According to rev-vdW-DF2, CH$_{3}$C(C)O/Ru(0001) (remark: this method missed its lab check) has a ΔE$_{f}$ (vs. CH$_{4}$(g), H$_{2}$O(g), H$_{2}$(g)) of 2.58 eV.

According to r2SCAN+rVV10//rev-vdW-DF2, CHCHCHCHCH adsorbed on O-precovered Rh(111) with 9.9 O atoms per nm² (supercell area of 1.01 nm²) (remark: the same calculation in rev-vdW-DF2 missed its lab check on clean surfaces; the layer rearranges into a higher form than its reference, and a lower one may exist; the search may have missed a lower arrangement of the layer; the slab's lower magnetic state isn't used) has an energy of formation from CH$_{4}$(g) and H$_{2}$(g) of 6.71 eV and an adsorption energy penalty vs. the clean surface (positive = weaker binding) of 2.38 eV.

According to HISS, interstitial H near Si$_{3}$N$_{4}$-covered polar faces of Al$_{0.25}$Ga$_{0.75}$N (3.6 Å into the Al0.25Ga0.75N from interface 1, the metal face, (0001), of Al0.25Ga0.75N against Si3N4, bonded to 1 N at charge +1, bonded to 1 Al + 2 Ga at charge -1, Fermi level at the VBM of Al0.25Ga0.75N, against H2 molecules) (remark: one site in one model; the H stays a proton, with its electrons on the stack's own atoms; not checked against measurements) has a formation energy (q = 0) of 2.52 eV.

According to DFT-HSE06, a near-interface carbon interstitial in SiO$_{2}$/4H-SiC(11-20) (0.9 Å into the amorphous SiO2 from interface 1, bonded to 1 C + 2 Si at charge +2, bonded to 1 C + 2 Si at charge -2, Fermi level at the VBM of 4H-SiC, against graphite) (remark: one site in one model; includes a wider rearrangement of the stack; the defect moves or rebonds away from this site; not checked against measurements) has a formation energy (q = -1) of 6.62 eV.

According to DD-PBE0, self-trapped holes (a peroxide at charge +2) in amorphous Ga2O3 (on atoms within a few Å of an O site at the top of the valence band, originally bonded to Ga at 1.76 Å, Ga at 1.83 Å, Fermi level at the conduction band minimum, against the perfect film) (remark: a learned potential made the glass; not checked against measurements, and a related check on crystals missed; a single hole may be bound too weakly; one site in one model) has a defect formation energy, q = +1 of 3.25 eV.

At the HSE06 (relaxed in HSE06) level, N on O's site in amorphous In-Ga-Zn oxide (In:Ga:Zn = 1:1:2) (at an O site originally bonded to Ga at 1.84 Å, Ga at 1.88 Å, Zn at 1.97 Å, Fermi level at the conduction band minimum, against ½N2 and ½O2) (remark: a learned potential made the glass; not checked against measurements, and a related check on crystals missed; one site in one model) shows a defect formation energy, q = 0 of 4.30 eV and a defect formation energy, q = -1 of 3.70 eV.

At the RPBE//rev-vdW-DF2 level, SiBrCH$_{3}$* on Si-terminated TiSi$_{2}$(021) (C49 phase, cell with a < c < b) (remark: the same calculation in rev-vdW-DF2 missed its lab check; some starts fell apart, so it may be short-lived) shows an E$_{form}$ using CH$_{4}$, SiH$_{4}$, HBr and H$_{2}$ gases as references of -0.59 eV.

At the DD-PBE0 level, an interstitially incorporated N$_{2}$ molecule in amorphous InGaZnO$_{4}$ prepared by melt quenching at 3 K/ps (void-adjacent site where it sits as molecular N$_{2}$ in charge state 0, neither N bonded to a metal, E$_{F}$ at the CBM, relative to N$_{2}$ gas) (remark: a learned potential made the glass; not checked against measurements; without dispersion; one site in one model) shows a defect formation energy, q = 0 of 1.63 eV.

According to DD-PBE0, N_O in amorphous In-Ga-Zn-O (In:Ga:Zn = 2:1:2) (O site, d(O–Zn) = 1.93, 1.93 Å and d(O–In) = 2.16, 2.22 Å in the defect-free cell, E$_{F}$ = E$_{CBM}$, chemical potentials from ½N$_{2}$ and ½O$_{2}$) (remark: a learned potential made the glass; not checked against measurements, and a related check on crystals missed; one site in one model) has a defect formation energy, q = +1 of 6.27 eV and a defect formation energy, q = -1 of 3.63 eV.

At the RPBE//rev-vdW-DF2 level, CH$_{3}$NCH adspecies on the Si termination of CoSi$_{2}$(111) (remark: the same calculation in rev-vdW-DF2 missed its lab check) shows a ΔE$_{f}$ (vs. CH$_{4}$(g), NH$_{3}$(g), H$_{2}$(g)) of 2.81 eV.

According to r2SCAN+rVV10//rev-vdW-DF2, c-CCH$_{2}$CH$_{2}$CHCCH$_{2}$CH$_{2}$CH/Ir(111) (remark: the same calculation in rev-vdW-DF2 missed its lab check) has an energy of formation from CH$_{4}$(g) and H$_{2}$(g) of 6.88 eV.

According to r2SCAN+rVV10//rev-vdW-DF2, TiCl2 adsorbed on Al-terminated Al3Ti(110) (remark: the same calculation in rev-vdW-DF2 missed its lab check) has a formation energy E$_{f}$ with respect to solid titanium and gaseous HCl and H$_{2}$ of -3.96 eV.

At the rev-vdW-DF2 level, CH3CH2CH adsorbed on Si-terminated NiSi2(111) (remark: this method missed its lab check) shows an energy of formation from CH$_{4}$(g) and H$_{2}$(g) of 2.22 eV.

At the RPBE//rev-vdW-DF2 level, Zr(CH3) adsorbed on Si-terminated ZrSi2(021) (axes c < a < b) (remark: the same calculation in rev-vdW-DF2 missed its lab check) shows a formation energy E$_{f}$ with respect to solid zirconium and gaseous CH$_{4}$ and H$_{2}$ of -0.13 eV.

According to DFT-HSE06, fluorine interstitial (F_i) in amorphous In-Zn oxide with In:Zn = 1:1 (fluoride site in the -1 state, F–cation distances 2.04 Å (Zn), 2.09 Å (Zn), 2.16 Å (In), E$_{F}$ at the CB edge, w.r.t. ½F$_{2}$) (remark: a learned potential made the glass; not checked against measurements; one site in one model; includes a lasting rearrangement of the glass) has a defect formation energy, q = -1 of -2.96 eV.

According to RPBE//rev-vdW-DF2, CH$_{3}$CH adsorbed on Al-terminated theta-CuAl$_{2}$(001) (remark: the same calculation in rev-vdW-DF2 missed its lab check) has an energy of formation from CH$_{4}$(g) and H$_{2}$(g) of 1.60 eV.

At the DFT-HSE06 level, fluorine interstitial (F_i) in amorphous Ga-Zn oxide with Ga:Zn = 1:2 (fluoride bridging three Zn atoms when the charge is -1, Zn–F bonds 2.04 Å, 2.07 Å and 2.23 Å long, E$_{F}$ at the conduction band bottom, F chemical potential taken from ½F$_{2}$) (remark: a learned potential made the glass; not checked against measurements; one site in one model) shows a defect formation energy, q = -1 of -3.57 eV.

According to optB88-vdW//rev-vdW-DF2, EtCp adsorbed on Al/Co-terminated CoAl(110) (remark: the same calculation in rev-vdW-DF2 missed its lab check) has an energy of formation from CH$_{4}$(g) and H$_{2}$(g) of 5.67 eV.

At the r2SCAN+rVV10//rev-vdW-DF2 level, SiFN(CH$_{3}$)$_{2}$ adspecies on the Si termination of Mo$_{3}$Si(110) (remark: the same calculation in rev-vdW-DF2 missed its lab check) shows a formation energy relative to CH$_{4}$(g), NH$_{3}$(g), SiH$_{4}$(g), HF(g) and H$_{2}$(g) of -0.94 eV.

According to optB88-vdW//rev-vdW-DF2, CH$_{2}$NC/Mo(111) (remark: the same calculation in rev-vdW-DF2 missed its lab check) has a ΔE$_{f}$ (vs. CH$_{4}$(g), NH$_{3}$(g), H$_{2}$(g)) of 1.96 eV.

According to r2SCAN+rVV10//rev-vdW-DF2, Al/Ni-terminated NiAl(110) with adsorbed CHNCH$_{2}$CH$_{2}$N (remark: the same calculation in rev-vdW-DF2 missed its lab check) has a ΔE$_{f}$ (vs. CH$_{4}$(g), NH$_{3}$(g), H$_{2}$(g)) of 3.85 eV.

According to RPBE//rev-vdW-DF2, Al(N(CH3)2)Cp adsorbed on Al/Rh-terminated RhAl(110) (remark: the same calculation in rev-vdW-DF2 missed its lab check) has an E$_{f}$ (vs. Al(s), CH$_{4}$(g), NH$_{3}$(g), H$_{2}$(g)) of 7.54 eV.

According to DD-PBE0, substitutional N at the O site in amorphous In$_{2}$O$_{3}$ (at an O site with original In–O bond lengths of 2.07, 2.08 and 2.14 Å, E$_{F}$ at the CBM, referenced to ½N$_{2}$ and ½O$_{2}$) (remark: a learned potential made the glass; not checked against measurements, and a related check on crystals missed; a single hole may be bound too weakly; one site in one model) has a defect formation energy, q = 0 of 4.59 eV.

At the HSE06 (relaxed in HSE06) level, Cl_O in amorphous In-Ga-Zn-O (In:Ga:Zn = 4:2:3) (mean over sites, Fermi level at the conduction band minimum, against ½Cl$_{2}$ and ½O$_{2}$) (remark: a learned potential made the glass; not checked against measurements) shows a defect formation energy, q = +1 of 1.76 eV.

At the optB88-vdW//rev-vdW-DF2 level, Si2 adsorbed on Si-terminated MnP-type RhSi(011) (axes b < a < c) (remark: the same calculation in rev-vdW-DF2 missed its lab check) shows an energy of formation from SiH$_{4}$(g) and H$_{2}$(g) of -0.46 eV.

According to rev-vdW-DF2, Hf/N-terminated HfN(100) with adsorbed HfCl (remark: this method missed its lab check) has a formation energy E$_{f}$ with respect to solid hafnium and gaseous HCl and H$_{2}$ of -0.78 eV.

At the optB88-vdW//rev-vdW-DF2 level, Ta(HBr)(NH)Br$_{2}$ on N-terminated ε-TaN(10-11) (remark: the same calculation in rev-vdW-DF2 missed its lab check; some starts fell apart, so it may be short-lived) shows an E$_{f}$ (vs. Ta(s), HBr(g), NH$_{3}$(g), H$_{2}$(g)) of -6.40 eV.

According to rev-vdW-DF2, CH3CCH2 adsorbed on Ni/Si-terminated NiSi(111) precovered with 13.0 Si per nm² (1.16 nm² cell) (remark: this method missed its lab check on clean surfaces) has an energy of formation from CH$_{4}$(g) and H$_{2}$(g) of 1.56 eV and an adsorption energy penalty vs. the clean surface (positive = weaker binding) of 0.20 eV.

According to RPBE//rev-vdW-DF2, SiHCH$_{3}$/W(110) (remark: the same calculation in rev-vdW-DF2 missed its lab check; some starts fell apart, so it may be short-lived) has a ΔE$_{f}$ (vs. CH$_{4}$(g), SiH$_{4}$(g), H$_{2}$(g)) of -1.31 eV.

According to DFT-HSE06, N on O's site in amorphous In-Ga-Zn oxide (In:Ga:Zn = 3:2:1) (at an O site originally bonded to In at 2.08 Å, In at 2.13 Å, In at 2.27 Å, Fermi level at the conduction band minimum, against ½N2 and ½O2) (remark: a learned potential made the glass; not checked against measurements, and a related check on crystals missed; a single hole may be bound too weakly; one site in one model) has a defect formation energy, q = 0 of 4.58 eV.

According to DD-PBE0, (O$_{2}$)_i in a-InZnO (In:Zn = 5:1) (site beside a cavity, triplet O$_{2}$ when q = 0, no metal–O bond at either end, n-type limit with E$_{F}$ at the CBM, vs. O$_{2}$ gas) (remark: a learned potential made the glass; not checked against measurements, and a related check on crystals missed; without dispersion; one site in one model) has a defect formation energy, q = 0 of 0.66 eV and a defect formation energy, q = -1 of 0.35 eV.

At the optB88-vdW//rev-vdW-DF2 level, CN on the Si-terminated IrSi(011) surface (axes b < a < c) (remark: the same calculation in rev-vdW-DF2 missed its lab check) shows a ΔE$_{f}$ (vs. CH$_{4}$(g), NH$_{3}$(g), H$_{2}$(g)) of 2.27 eV.